YScSi2O7 [C2/m] (C2 order with 67% unlike pairs) was studied in DFT (r2SCAN), where its energy relative to the C2 order with 100% unlike pairs equals 0.974 meV/atom. Within DFT (PBEsol), ZrGe2SiO8 [#5] (C2-type order, 50% pairs of dissimilar atoms) is found to have an energy relative to the C2 order with 100% unlike pairs of -4.016 meV/atom. TeSe [#5] (C2-type order, 33% pairs of dissimilar atoms) was studied in DFT (PBE) (remark: doubtful: it includes the strain energy of another functional's geometry), where its energy relative to the C2 order with 100% unlike pairs equals 31.45 meV/atom. Within optB86b-vdW, selenium monosulfide [#5] (C2-type order, 33% pairs of dissimilar atoms) (remark: doubtful: it includes the strain energy of another functional's geometry) is found to have an energy relative to the C2 order with 100% unlike pairs of -12.86 meV/atom. MgZnAs2O7 [#12] (C2-type order, 67% pairs of dissimilar atoms) was studied in PBE+D4 (remark: doubtful: it includes the strain energy of another functional's geometry), where its energy relative to the C2 order with 100% unlike pairs equals 1.977 meV/atom. Within DFT (r2SCAN), LuScSi2O7 [C2/c] (C2 order with 33% unlike pairs) (remark: doubtful: a label or description may not fit the structure that was computed) is found to have an energy relative to the C2 order with 100% unlike pairs of 9.707 meV/atom. LaScHf2O7 [#71] (C2-type order, 67% pairs of dissimilar atoms) was studied in DFT (r2SCAN) (remark: doubtful: it includes the strain energy of another functional's geometry), where its energy relative to the C2 order with 100% unlike pairs equals -65.81 meV/atom.